First-principles data

Q: What does optB88-vdW on rev-vdW-DF2 geometries give for an ordered monolayer of the amine C12H27N (R-NH2 → RNH2*, R = dodecyl) on bare hexagonal La$_2$O$_3$(0001) (2.99 molecules per nm², 2 per cell) (remark: this kind of calculation missed its lab check; such changes were mostly too negative)?
A: The work function change upon coating (vacuum level shift, no band bending) is -1.14 eV.

Task: estimate the optB88-vdW on rev-vdW-DF2 geometries result for an ordered monolayer of the phosphonic acid C10H6F17O3P (R-PO(OH)2 → RPO3H* + ½ H2, R = 1H,1H,2H,2H-perfluorodecyl) on unmodified iridium (111) (3.14 molecules per nm², 2 per cell) (remark: this kind of calculation missed its lab check; such changes were mostly too negative; noisy by about 0.05 eV).
Answer: work function difference (coated minus uncoated) -0.28 eV

Q: What does rev-vdW-DF2 give for an ordered monolayer of the phosphonic acid C6H7O3P (R-PO(OH)2 → RPO3H* + ½ H2, R = phenyl) on unmodified niobium (110) (5.21 molecules per nm², 2 per cell) (remark: this kind of calculation missed its lab check; such changes were mostly too negative; a packing that reacted further is lower, so the layer may not last)?
A: The work function difference (coated minus uncoated) is -2.65 eV.

Q: What does rev-vdW-DF2 give for an ordered monolayer of the thiol C6HF5S (R-SH → RS* + H*, R = pentafluorophenyl, H* on a surface anion) on (001) face of bare monoclinic HfO$_2$ (1.9 molecules per nm², 1 per cell) (remark: this kind of calculation missed its lab check; such changes were mostly too negative; the surface may rebuild to a lower form; the reference surface relaxed to a lower form)?
A: The work function change upon coating (vacuum level shift, no band bending) is 0.43 eV.

Q: What does BEEF-vdW on rev-vdW-DF2 geometries give for an ordered monolayer of the carboxylic acid C9H18O2 (R-COOH → RCOO* + ½ H2, R = octyl) on unmodified titanium (0001) (5.39 molecules per nm², 2 per cell) (remark: this kind of calculation missed its lab check; r2SCAN+rVV10's magnetism here may be an artefact; such changes were mostly too negative; a carboxylate has bent over, and binds through its carbon too; without spin, though the layer may be magnetic)?
A: The work function difference (coated minus uncoated) is -1.25 eV.

Q: What does optB88-vdW on rev-vdW-DF2 geometries give for an ordered monolayer of the thiol C6H5F9S (R-SH → RS* + H*, R = 1H,1H,2H,2H-perfluorohexyl, H* on a surface anion) on bare AlN(10$\bar{1}$0) surface (3.24 molecules per nm², 1 per cell) (remark: this kind of calculation missed its lab check; such changes were mostly too negative)?
A: The work function change upon coating (vacuum level shift, no band bending) is 0.64 eV.

Task: estimate the optB88-vdW on rev-vdW-DF2 geometries result for an ordered monolayer of the carboxylic acid C11H5F17O2 (R-COOH → RCOO* + ½ H2, R = 1H,1H,2H,2H-perfluorodecyl) on bare CoSi2(111), ending in a Si-Co-Si trilayer (3.28 molecules per nm², 2 per cell) (remark: this kind of calculation missed its lab check; such changes were mostly too negative; noisy by about 0.05 eV).
Answer: work function difference (coated minus uncoated) -0.30 eV

Q: What does optB88-vdW on rev-vdW-DF2 geometries give for an ordered monolayer of the amine C10H6F17N (R-NH2 → RNH2*, R = 1H,1H,2H,2H-perfluorodecyl) on unmodified aluminum (111) (2.9 molecules per nm², 1 per cell) (remark: this kind of calculation missed its lab check; such changes were mostly too negative; noisy by about 0.05 eV; a thicker slab binds a little more weakly)?
A: The work function difference (coated minus uncoated) is -1.19 eV.

Q: What does rev-vdW-DF2 give for an ordered monolayer of the silanetriol C10H7F17O3Si (O-H* + R-Si(OH)3 → O-Si(OH)2R* + H2O, R = 1H,1H,2H,2H-perfluorodecyl) on 4H-polytype SiC(0001) with every topmost Si atom bearing one OH (3.49 molecules per nm², 2 per cell) (remark: this kind of calculation missed its lab check; on the hexagonally stacked one of this polytype's two terraces; such changes were mostly too negative; the silanes aren't cross-linked; the uncoated slab has two close forms, which differ in work function)?
A: The work function change upon coating (vacuum level shift, no band bending) is 0.90 eV.

Task: estimate the BEEF-vdW on rev-vdW-DF2 geometries result for an ordered monolayer of the phosphonic acid C12H24F3O3P (R-PO(OH)2 → RPO3H* + ½ H2, R = 12,12,12-trifluorododecyl) on unmodified silver (111) (3.97 molecules per nm², 2 per cell) (remark: this kind of calculation missed its lab check; such changes were mostly too negative).
Answer: work function difference (coated minus uncoated) 0.83 eV

Q: What does optB88-vdW on rev-vdW-DF2 geometries give for an ordered monolayer of the carboxylic acid C13H23F3O2 (R-COOH → RCOO* + H*, R = 12,12,12-trifluorododecyl, H* on a surface anion) on clean wurtzite ZnO(10$\bar{1}$0) slab (3.98 molecules per nm², 2 per cell) (remark: this kind of calculation missed its lab check; such changes were mostly too negative)?
A: The work function change upon coating (vacuum level shift, no band bending) is 0.64 eV.

Q: What does rev-vdW-DF2 give for an ordered monolayer of the alcohol C10H5F17O (R-OH → RO* + H*, R = 1H,1H,2H,2H-perfluorodecyl, H* on a surface anion) on bare anatase TiO$_2$(101) slab (2.07 molecules per nm², 2 per cell) (remark: this kind of calculation missed its lab check; such changes were mostly too negative)?
A: The work function change upon coating (vacuum level shift, no band bending) is -0.74 eV.

Task: estimate the optB88-vdW on rev-vdW-DF2 geometries result for an ordered monolayer of the amine C4H11N (R-NH2 → RNH2*, R = butyl) on unmodified gold (111) (4.58 molecules per nm², 1 per cell) (remark: this kind of calculation missed its lab check; such changes were mostly too negative; noisy by about 0.05 eV; without the herringbone reconstruction).
Answer: work function difference (coated minus uncoated) -2.69 eV

Task: estimate the r²SCAN+rVV10 on rev-vdW-DF2 geometries result for an ordered monolayer of the amine C6H7N (R-NH2 → RNH2*, R = phenyl) on bare tetragonal SrTiO3(001), SrO-ended (2.2 molecules per nm², 2 per cell) (remark: this kind of calculation missed its lab check; such changes were mostly too negative; protons moved, so the layer isn't quite the equation's product).
Answer: work function change upon coating (vacuum level shift, no band bending) 1.04 eV

Task: estimate the BEEF-vdW on rev-vdW-DF2 geometries result for an ordered monolayer of the alkyne C14H26 (R-C≡CH → RCC* + ½ H2, R = dodecyl) on bare RuAl(110) surface (3.19 molecules per nm², 2 per cell) (remark: this kind of calculation missed its lab check; r2SCAN+rVV10's magnetism here may be an artefact; such changes were mostly too negative).
Answer: work function difference (coated minus uncoated) -0.97 eV

Q: What does r²SCAN+rVV10 on rev-vdW-DF2 geometries give for an ordered monolayer of the alcohol C8H18O (R-OH → RO* + ½ H2, R = octyl) on unmodified tantalum (110) (3.72 molecules per nm², 2 per cell) (remark: this kind of calculation missed its lab check; such changes were mostly too negative)?
A: The work function difference (coated minus uncoated) is -2.19 eV.

Q: What does rev-vdW-DF2 give for an ordered monolayer of the carboxylic acid C12H24O3 (R-COOH → RCOO* + H*, R = 11-hydroxyundecyl, H* on a surface anion) on bare Cu$_2$O(111) surface (4.84 molecules per nm², 3 per cell) (remark: this kind of calculation missed its lab check; such changes were mostly too negative; a non-stoichiometric surface may be more stable; not every molecule is bonded to the surface; protons moved, so the layer isn't quite the equation's product; includes a rearrangement of the surface)?
A: The work function change upon coating (vacuum level shift, no band bending) is -1.92 eV.

Q: What does optB88-vdW on rev-vdW-DF2 geometries give for an ordered monolayer of the carboxylic acid C13H23F3O2 (R-COOH → RCOO* + ½ H2, R = 12,12,12-trifluorododecyl) on bare NiAl(110) surface (3.46 molecules per nm², 2 per cell) (remark: this kind of calculation missed its lab check; such changes were mostly too negative; noisy by about 0.05 eV)?
A: The work function difference (coated minus uncoated) is -0.93 eV.

Q: What does BEEF-vdW on rev-vdW-DF2 geometries give for an ordered monolayer of the amine C4H11N (R-NH2 → RNH2*, R = butyl) on unmodified rhodium (111) (4.02 molecules per nm², 1 per cell) (remark: this kind of calculation missed its lab check; such changes were mostly too negative)?
A: The work function difference (coated minus uncoated) is -2.78 eV.

Task: estimate the rev-vdW-DF2 result for an ordered monolayer of the phosphonic acid C8H19O3P (R-PO(OH)2 → RPO3H* + ½ H2, R = octyl) on unmodified nickel (111) (3.21 molecules per nm², 1 per cell) (remark: this kind of calculation missed its lab check; such changes were mostly too negative).
Answer: work function difference (coated minus uncoated) -1.29 eV

Task: estimate the rev-vdW-DF2 result for an ordered monolayer of the phosphonic acid C18H39O3P (R-PO(OH)2 → RPO3H* + ½ H2, R = octadecyl) on bare θ-TaN(0001), Ta termination (4.48 molecules per nm², 1 per cell) (remark: this kind of calculation missed its lab check; such changes were mostly too negative).
Answer: work function difference (coated minus uncoated) -3.43 eV

Task: estimate the rev-vdW-DF2 result for an ordered monolayer of the carboxylic acid C5H10O2 (R-COOH → RCOO* + ½ H2, R = butyl) on unmodified palladium (111) (4.36 molecules per nm², 2 per cell) (remark: this kind of calculation missed its lab check; r2SCAN+rVV10's magnetism here may be an artefact; such changes were mostly too negative).
Answer: work function difference (coated minus uncoated) -1.25 eV

Task: estimate the rev-vdW-DF2 result for an ordered monolayer of the phosphonic acid C12H27O3P (R-PO(OH)2 → RPO3H* + H*, R = dodecyl, H* on a surface anion) on bare GaN(10-10) (4.06 molecules per nm², 2 per cell) (remark: this kind of calculation missed its lab check; such changes were mostly too negative; protons moved, so the layer isn't quite the equation's product).
Answer: work function change upon coating (vacuum level shift, no band bending) 0.51 eV

Task: estimate the BEEF-vdW on rev-vdW-DF2 geometries result for an ordered monolayer of the carboxylic acid C5H10O2 (R-COOH → RCOO* + H*, R = butyl, H* on a surface anion) on bare RuO$_2$(110) surface (2.55 molecules per nm², 1 per cell) (remark: this kind of calculation missed its lab check; r2SCAN+rVV10's magnetism here may be an artefact; such changes were mostly too negative; without spin, though the layer may be magnetic).
Answer: work function difference (coated minus uncoated) -0.87 eV